Simulation summary

crystal & space group & method & V/N [Å^3/atom] \\
\hline
LaFe4Al8 & I4/mmm & r2SCAN & 15 \\